Calculated properties

With LC-ωPBE-D3(BJ)/SMD//B3LYP-D4, we obtain for the aqueous cleavage of the Si-O bond of Si(OH)2F-OH by HF (3 further explicit waters, etchant at 1 mol/L, associative path) (remark: this method missed its lab check; in ωB97M-V/SMD it lies below a neighboring minimum, so is no barrier from that side) a Gibbs free energy change from the isolated reactants to the second transition state (hydrogen transfer) at 25 °C of 19.8 kJ/mol. Calculations on a C atom (in C2H5; bonded to 3 H and C, and to Mo of the surface) of reacted AlEt3 (split into C4H10Al (on Mo) and C2H5 (on Mo)) on bare Mo(110) (coverage 0.89 per nm²) with r2SCAN+rVV10 (remark: other products may be lower) yield a smallest bonded C–H distance of 1.09 Å, a maximum bond distance r_max(C–H) of 1.15 Å, a bond length d(C-C) of 1.52 Å, a length of the C-Mo bond to the substrate of 2.50 Å and a Δz above the uppermost heavy atom of the adsorbate-free surface of 2.6 Å. Calculations on a silver substitutional in Ge (spin magnetic moments of 1 and 2 μB in charge states 0 and -1, respectively) with DFT-r2SCAN (remark: the spin is unsure; the carrier changes its orbital on the way; depends on the cell's size; such barriers missed their lab check, and real ones can be far lower) yield a classical e⁻ capture barrier (CCD curve crossing, q_initial = 0) of 0.24 eV, an electron capture barrier from Marcus theory (initial charge state 0) of 0.45 eV and a nonradiative hole capture barrier in the Marcus approximation, charge state -1 before capture of 0.19 eV. With DFT-r2SCAN, we obtain for an In atom (bonded to 6 O at 2.09 to 2.30 Å) in amorphous In-Ga-Zn-O (In:Ga:Zn = 5:1:3) (melt-quench model no. 3, without defects) (remark: such values missed their lab check, which had only other elements; a learned potential made the glass) a ¹¹⁵In C_Q of -196 MHz and an asymmetry parameter η of the electric field gradient tensor of 0.63. Calculations on the extrinsic SF on (111) in AlSb [F4̄3m] with LDA on r2SCAN geometries yield a fault-induced potential step ΔV (electron potential energy), crossing towards the cation face of 0.007 eV. Calculations on interstitial carbon (Cᵢ) diffusion in Ta [Im3̄m] (at the highest-energy saddle point for 3D diffusion, C coordinated by 4 Ta) with DFT-r2SCAN yield a net Bader charge of carbon of -1.72 e and a C Bader volume of 11.2 Å3. With rev-vdW-DF2, we obtain for atomic P on the Si-terminated C54-TiSi2(111) surface (axes a < b < c, 1.5 P atoms/nm², most stable site) (remark: the clean surface is partly reconstructed) a greatest distance moved by a host atom of 0.23 Å and a strain energy in the host matrix of 0.21 eV. Calculations on a surface N atom (bonded to 3 H and Al; donating an H bond to Cl, donating an H bond to N; 0.1 Å above the adsorbate-free surface's top heavy atom) beside reacted HCl (split into Cl (with no bond to the surface) and H (on N)) on AlN (101̄0) face with all top aluminum sites singly occupied by NH₂ and all top nitrogen sites singly occupied by hydrogen (adsorption density 1.08 nm⁻²) with r2SCAN on r2SCAN+rVV10 geometries (remark: other products may be lower) yield a net Bader charge of the nitrogen atom in the ground state of -1.51 e and a Bader charge of N with the core hole (hole charge included) of -1.43 e.